Simulation summary

| Crystal | Space group | Case | Theory | Remark | Result |
|---|---|---|---|---|---|
| Zr4Cr4Si7 | I4/mmm, No. 139 | - | r2SCAN | - | net magnetization 0.00 μB/atom |
| Cu2MnSiSe4 | Pmn21, No. 31 | - | r2SCAN | - | net magnetization 0.00 μB/atom |
| ordered ZnSe0.8S0.2 | R3m, No. 160 | - | HSE06 | - | net magnetization 0.00 μB/atom |
| SrHfP2 | R-3m, No. 166 | - | r2SCAN | - | volume 22.7 Å3/atom |
| Hf5TaOs4 | P4/mmm | - | r2SCAN | with spin-orbit coupling | E_compound − E_competing phases 41 meV atom⁻¹ |
| Ba3FeSbO7 | Cmcm, No. 63 | - | r2SCAN+U | - | rigidity modulus 59 GPa; modulus of elasticity in tension 153 GPa |
| Fe4CoSi | P4/mmm, No. 123 | - | r2SCAN | - | compression modulus 197 GPa |
| Mg2AsF | Pmmn, No. 59 | - | r2SCAN | - | net magnetization 0.00 μB/atom |
| ThNb2C2 | C2/c, No. 15 | (131) surface plane | r2SCAN | - | E_surf 1.49 J m-2 |
| Ba2LaRuO6 | C2/m | - | r2SCAN | - | ρ_calc 6.47 g/cm³; E_compound − E_competing phases -32 meV atom⁻¹; E_coh 5.78 eV atom⁻¹ |
| NdPtAl3 | I4mm, No. 107 | (100) surface plane | r2SCAN+rVV10 | - | E_surf 1.69 J m-2 |
| A15 Ti3Hg | Pm-3n | - | PBEsol+DMFT at 600 K with a fixed double counting, paramagnetic | - | DMFT spectral gap in the paramagnetic state 0.0 eV; m*/m_DFT from DMFT 1.26; coefficient of the T-linear electronic heat capacity per formula unit in DMFT 13.6 mJ/(mol K²); maximum root-mean-square z component of the instantaneous local moment in DMFT 1.70 μB; largest dynamically screened local magnetic moment along a single axis in the paramagnetic phase (DMFT) 0.20 μB |
| Ra2NF | R-3m, No. 166 | - | r2SCAN | - | rigidity modulus 21 GPa; modulus of elasticity in tension 56 GPa |
| MnSn(PO4)2 | P21/m, No. 11 | - | r2SCAN+U | - | compression modulus 44 GPa |
| Cu2ZnGeTeS3 | Cm, No. 8 | - | r2SCAN+rVV10 | - | volume 20.2 Å3/atom |
| orthorhombic NiGe | - | - | r2SCAN | - | enthalpy of formation -0.27 eV atom⁻¹ |
| NaAgCdS2 | P2/m, No. 10 | (20-1) surface plane | r2SCAN+rVV10 | - | E_surf 0.46 J m-2 |
| LiYRuH6 | F-43m, No. 216 | element: Li | a learned potential, harmonic, on a structure that the potential relaxed and DFT didn't | - | lowest Γ-point optical phonon frequency from a machine-learned potential (negative if imaginary) 189 1/cm; ML-potential frequency of the top Gamma-point phonon excluding the LO shift 1932 1/cm; lowest cell-doubling zone-boundary phonon frequency (MLIP, imaginary modes shown as negative) 94 1/cm; frequency of the most unstable phonon mode with a machine-learned interatomic potential (negative, or 0 if all modes are stable) 0 1/cm; highest phonon frequency from a machine-learned interatomic potential 1944 1/cm; first moment of the normalised phonon DOS from a machine-learned potential 812 1/cm |
| LaRhHg | Cmcm | (101) surface | r2SCAN | - | vacuum work function 3.39 eV |
| Zn2Sn2SbP3 | C2, No. 5 | - | r2SCAN+rVV10 | - | ρ_calc 4.98 g/cm³; E_compound − E_competing phases 32 meV atom⁻¹; E_coh 3.15 eV atom⁻¹ |
| Ni7(TeO3)6Cl2 | R-3, No. 148 | - | r2SCAN+U | - | enthalpy of formation -1.21 eV atom⁻¹ |
| NiV2Te2O10 | P-1 | - | r2SCAN+U | - | net magnetization 0.00 μB/atom |
| FeGa | Pmna, No. 53 | - | PBEsol+DMFT at 600 K with a fixed double counting | - | DMFT magnetic-ion character of the band-edge states (lesser of the two edge values, 0 if there is no gap or a broad band defines it) 0.00 %; DMFT average long-lived local moment per Fe atom 1.56 μB |
| PbMgO3 | R-3, No. 148 | - | HSE06 | - | calculated band gap 2.40 eV |